First-principles data

amorphous oxide of In and Ga in the atomic ratio 1:2, O atom (bonded to 1 In and 2 Ga; 3.80 Å from the defect) at an O vacancy with one H 3.6 Å away (charge -1; as H on metal; the missing O was bonded to 1 In and 2 Ga; the metals nearest to the vacant site are In at 1.5 Å, Ga at 1.7 Å, In at 2.5 Å, Ga at 3.0 Å and Ga at 3.3 Å) | LAK on r2SCAN geometries (remark: such values missed their lab check; a learned potential made the glass; metals trap two of the electrons, and in HSE06 such forms are almost never as stable as charge +1) | electric quadrupole coupling constant C_Q of the O-17 nucleus: 4.38 MHz
non-crystalline In–Ga–Zn oxide with [In]:[Ga]:[Zn] = 1:3:6, O atom (bonded to 2 Ga and 1 Zn; 2.94 Å from the defect) at an O vacancy with one H 2.3 Å away (charge -1; as H on metal; the missing O was bonded to 1 Ga and 3 Zn; the metals nearest to the vacant site are Ga at 1.5 Å, Zn at 1.7 Å, Zn at 1.7 Å, Zn at 2.6 Å and In at 3.4 Å) | HSE06 on r2SCAN geometries (remark: such values missed their lab check; a learned potential made the glass; metals trap two of the electrons, and in HSE06 such forms are almost never as stable as charge +1) | electric quadrupole coupling constant C_Q of the O-17 nucleus: 4.68 MHz
amorphous oxide of In and Zn in the atomic ratio 1:2, O atom (bonded to 2 In and 2 Zn; 3.36 Å from the defect) at an O vacancy holding two H (charge +2; as one H on metal and a hydroxyl; the missing O was bonded to 2 In and 1 Zn; nearest metals Zn at 1.9 Å, In at 2.0 Å, In at 2.0 Å, In at 3.2 Å and Zn at 3.9 Å) | r2SCAN (remark: such values missed their lab check; a learned potential made the glass) | electric quadrupole coupling constant C_Q of the O-17 nucleus: 1.73 MHz | quadrupolar asymmetry parameter η_Q: 0.70
amorphous oxide of In and Zn in the atomic ratio 2:1, O atom (bonded to 2 In and 1 Zn; to 3 In and 1 Zn without the defect; 1.63 Å from the defect) at an O vacancy (charge 0; the missing O was bonded to 3 In and 1 Zn; nearest metals In at 2.0 Å, In at 2.1 Å, In at 2.5 Å, Zn at 2.8 Å and In at 3.0 Å) | LAK on r2SCAN geometries (remark: such values missed their lab check; a learned potential made the glass; it may ionize in a larger cell) | electric quadrupole coupling constant C_Q of the O-17 nucleus: -4.31 MHz
amorphous oxide of In and Ga in the atomic ratio 2:1, O atom (bonded to 3 In and 1 Ga; to 2 In and 1 Ga without the defect; 2.42 Å from the defect) at interstitial H (charge -1; as H on metal; nearest metals In at 1.9 Å, In at 1.9 Å, Ga at 2.3 Å, In at 3.2 Å and Ga at 3.3 Å) | HSE06 on r2SCAN geometries (remark: such values missed their lab check; a learned potential made the glass; usually not the lowest form at this charge) | electric quadrupole coupling constant C_Q of the O-17 nucleus: -2.69 MHz
amorphous InGaZnO4 generated with a cooling rate of 270 K/ps, O atom (bonded to 2 In and 1 Zn; 3.49 Å from the defect) at an O vacancy with one H 3.5 Å away (charge -1; as H on metal; the missing O was bonded to 1 In and 3 Zn; the metals nearest to the vacant site are In at 1.6 Å, In at 1.8 Å, Zn at 2.0 Å, Zn at 3.6 Å and In at 3.9 Å) | LAK on r2SCAN geometries (remark: such values missed their lab check; a learned potential made the glass; metals trap two of the electrons, and in HSE06 such forms are almost never as stable as charge +1; includes a lasting rearrangement of the glass) | electric quadrupole coupling constant C_Q of the O-17 nucleus: 4.85 MHz
amorphous oxide of Ga and Zn in the atomic ratio 2:1, O atom (bonded to 2 Ga and 1 Zn; 2.80 Å from the defect) at an O vacancy (charge +2; the missing O was bonded to 3 Ga and 1 Zn; nearest metals Ga at 2.4 Å, Ga at 2.4 Å, Ga at 2.5 Å, Zn at 2.7 Å and Zn at 3.0 Å) | LAK on r2SCAN geometries (remark: such values missed their lab check; a learned potential made the glass; includes a lasting rearrangement of the glass) | electric quadrupole coupling constant C_Q of the O-17 nucleus: 6.61 MHz
amorphous oxide of Ga and Zn in the atomic ratio 1:2, O atom (bonded to 3 Ga at 1.84 to 1.95 Å), defect-free, melt-quenched sample 6 | HSE06 on r2SCAN geometries (remark: such values missed their lab check; a learned potential made the glass) | electric quadrupole coupling constant C_Q of the O-17 nucleus: 6.01 MHz
amorphous oxide of In and Zn in the atomic ratio 5:1, O atom (bonded to 3 In and 1 Zn; 2.53 Å from the defect) at interstitial H (charge -1; as H on metal; nearest metals In at 1.9 Å, In at 2.0 Å, Zn at 2.7 Å, In at 2.9 Å and In at 3.5 Å) | HSE06 on r2SCAN geometries (remark: such values missed their lab check; a learned potential made the glass; usually not the lowest form at this charge; includes a lasting rearrangement of the glass) | electric quadrupole coupling constant C_Q of the O-17 nucleus: -2.27 MHz
amorphous In-Ga oxide (In:Ga = 1:1), O atom (bonded to 3 Ga; 3.12 Å from the defect) at interstitial H (charge +1; as a hydroxyl; nearest metals Ga at 2.4 Å, In at 2.6 Å, In at 2.6 Å, In at 2.7 Å and In at 2.9 Å) | HSE06 on r2SCAN geometries (remark: such values missed their lab check; a learned potential made the glass) | electric quadrupole coupling constant C_Q of the O-17 nucleus: 5.27 MHz
amorphous oxide of In and Ga in the atomic ratio 1:5, O atom (bonded to 3 Ga; 3.12 Å from the defect) at interstitial H (charge -1; as a hydroxyl; nearest metals Ga at 2.5 Å, Ga at 2.5 Å, Ga at 2.6 Å, Ga at 2.6 Å and Ga at 3.0 Å) | LAK on r2SCAN geometries (remark: such values missed their lab check; a learned potential made the glass; metals trap two of the electrons, and in HSE06 such forms are almost never as stable as charge +1) | electric quadrupole coupling constant C_Q of the O-17 nucleus: 4.77 MHz
amorphous oxide of Ga and Zn in the atomic ratio 5:1, O atom (bonded to 2 Ga and 1 Zn at 1.84 to 1.93 Å), defect-free, melt-quenched sample 4 | r2SCAN (remark: such values missed their lab check; a learned potential made the glass) | electric quadrupole coupling constant C_Q of the O-17 nucleus: 5.19 MHz | quadrupolar asymmetry parameter η_Q: 0.27
amorphous oxide of Ga and Zn in the atomic ratio 1:5, O atom (bonded to 1 Ga and 3 Zn; 2.89 Å from the defect) at interstitial H (charge -1; as H on metal; nearest metals Zn at 1.6 Å, Zn at 1.7 Å, Zn at 2.5 Å, Zn at 3.0 Å and Ga at 3.0 Å) | r2SCAN (remark: such values missed their lab check; a learned potential made the glass; usually not the lowest form at this charge; includes a lasting rearrangement of the glass) | electric quadrupole coupling constant C_Q of the O-17 nucleus: 3.76 MHz | quadrupolar asymmetry parameter η_Q: 0.23
amorphous oxide of In and Zn in the atomic ratio 1:5, O atom (bonded to 1 In and 3 Zn; 2.40 Å from the defect) at interstitial H (charge -1; as H on metal; nearest metals Zn at 1.6 Å, Zn at 1.8 Å, Zn at 2.2 Å, Zn at 3.3 Å and Zn at 3.3 Å) | r2SCAN (remark: such values missed their lab check; a learned potential made the glass; usually not the lowest form at this charge; includes a lasting rearrangement of the glass) | electric quadrupole coupling constant C_Q of the O-17 nucleus: 2.39 MHz | quadrupolar asymmetry parameter η_Q: 0.70
non-crystalline In–Ga–Zn oxide with [In]:[Ga]:[Zn] = 3:2:1, O atom (bonded to 3 Ga; 3.33 Å from the defect) at an O vacancy (charge +2; the missing O was bonded to 2 In, 1 Ga and 1 Zn; nearest metals In at 2.3 Å, In at 2.3 Å, Ga at 2.3 Å, Zn at 2.4 Å and Ga at 3.6 Å) | r2SCAN (remark: such values missed their lab check; a learned potential made the glass; includes a lasting rearrangement of the glass) | electric quadrupole coupling constant C_Q of the O-17 nucleus: 4.94 MHz | quadrupolar asymmetry parameter η_Q: 0.34
amorphous oxide of Ga and Zn in the atomic ratio 1:1, O atom (bonded to 3 Ga; 2.85 Å from the defect) at an O vacancy holding one H (charge +1; as H on metal; the missing O was bonded to 2 Ga and 1 Zn; nearest metals Ga at 1.6 Å, Ga at 2.0 Å, Zn at 2.5 Å, Zn at 3.1 Å and Zn at 3.3 Å) | HSE06 on r2SCAN geometries (remark: such values missed their lab check; a learned potential made the glass) | electric quadrupole coupling constant C_Q of the O-17 nucleus: 6.34 MHz
non-crystalline In–Ga–Zn oxide with [In]:[Ga]:[Zn] = 1:3:2, O atom (bonded to 1 In and 2 Ga; 2.81 Å from the defect) at an O vacancy holding two H (charge +2; as one H on metal and a hydroxyl; the missing O was bonded to 2 Ga and 2 Zn; nearest metals Zn at 1.5 Å, Ga at 1.9 Å, Zn at 2.2 Å, Ga at 2.3 Å and Ga at 3.3 Å) | HSE06 on r2SCAN geometries (remark: such values missed their lab check; a learned potential made the glass) | electric quadrupole coupling constant C_Q of the O-17 nucleus: 5.14 MHz
non-crystalline In–Ga–Zn oxide with [In]:[Ga]:[Zn] = 2:1:3, O atom (bonded to 4 In; 3.98 Å from the defect) at an O vacancy with one H 3.7 Å away (charge +1; as H on metal; the missing O was bonded to 3 In and 2 Zn; the metals nearest to the vacant site are Zn at 2.2 Å, In at 2.2 Å, In at 2.3 Å, In at 2.5 Å and Zn at 2.5 Å) | LAK on r2SCAN geometries (remark: such values missed their lab check; a learned potential made the glass) | electric quadrupole coupling constant C_Q of the O-17 nucleus: -2.10 MHz
amorphous In2O3, O atom (bonded to 4 In; 2.65 Å from the defect) at an O vacancy with one H 2.8 Å away (charge -1; as H on metal; the missing O was bonded to 4 In; the metals nearest to the vacant site are In at 1.8 Å, In at 2.1 Å, In at 2.1 Å, In at 2.6 Å and In at 3.7 Å) | r2SCAN (remark: such values missed their lab check; a learned potential made the glass; it may ionize in a larger cell; metals trap two of the electrons, and in HSE06 such forms are almost never as stable as charge +1; the sign means little, as η is near 1) | electric quadrupole coupling constant C_Q of the O-17 nucleus: -2.58 MHz | quadrupolar asymmetry parameter η_Q: 0.94
amorphous In-Ga-Zn oxide (In:Ga:Zn = 1:2:1), O atom (bonded to 1 In and 2 Ga; to 2 Ga without the defect; 2.86 Å from the defect) at an O vacancy holding one H (charge +1; as H on metal; the missing O was bonded to 1 In and 2 Zn; nearest metals Zn at 1.9 Å, In at 1.9 Å, Zn at 1.9 Å, Ga at 3.5 Å and Ga at 3.7 Å) | r2SCAN (remark: such values missed their lab check; a learned potential made the glass; includes a lasting rearrangement of the glass) | electric quadrupole coupling constant C_Q of the O-17 nucleus: 4.73 MHz | quadrupolar asymmetry parameter η_Q: 0.41
amorphous In-Ga-Zn oxide (In:Ga:Zn = 1:4:1), O atom (bonded to 2 Ga and 1 Zn; 2.90 Å from the defect) at interstitial H (charge +1; as a hydroxyl; nearest metals Zn at 2.4 Å, Ga at 2.5 Å, Ga at 2.5 Å, In at 2.7 Å and In at 2.8 Å) | HSE06 on r2SCAN geometries (remark: such values missed their lab check; a learned potential made the glass) | electric quadrupole coupling constant C_Q of the O-17 nucleus: 5.43 MHz
Ga2O3 (amorphous), O atom (bonded to 3 Ga; 2.67 Å from the defect) at an O vacancy holding one H (charge +1; as H on metal; the missing O was bonded to 3 Ga; nearest metals Ga at 1.9 Å, Ga at 2.1 Å, Ga at 2.1 Å, Ga at 3.0 Å and Ga at 3.2 Å) | LAK on r2SCAN geometries (remark: such values missed their lab check; a learned potential made the glass) | electric quadrupole coupling constant C_Q of the O-17 nucleus: 5.07 MHz
non-crystalline In–Ga–Zn oxide with [In]:[Ga]:[Zn] = 2:3:1, O atom (bonded to 2 In, 1 Ga and 1 Zn at 1.98 to 2.15 Å), defect-free, melt-quenched sample 7 | HSE06 on r2SCAN geometries (remark: such values missed their lab check; a learned potential made the glass) | electric quadrupole coupling constant C_Q of the O-17 nucleus: -1.87 MHz
amorphous In-Ga-Zn oxide (In:Ga:Zn = 1:1:2), O atom (bonded to 1 In and 3 Zn; 3.90 Å from the defect) at interstitial H (charge +1; as a hydroxyl; nearest metals Zn at 2.5 Å, Zn at 2.5 Å, In at 2.7 Å, In at 2.7 Å and In at 2.7 Å) | LAK on r2SCAN geometries (remark: such values missed their lab check; a learned potential made the glass; includes a lasting rearrangement of the glass) | electric quadrupole coupling constant C_Q of the O-17 nucleus: -2.46 MHz
amorphous oxide of In and Zn in the atomic ratio 1:3, O atom (bonded to 4 Zn; 2.80 Å from the defect) at an O vacancy holding one H (charge +1; as H on metal; the missing O was bonded to 1 In and 3 Zn; nearest metals Zn at 1.8 Å, Zn at 2.0 Å, In at 2.4 Å, Zn at 2.5 Å and Zn at 3.0 Å) | HSE06 on r2SCAN geometries (remark: such values missed their lab check; a learned potential made the glass; the sign means little, as η is near 1) | electric quadrupole coupling constant C_Q of the O-17 nucleus: -1.47 MHz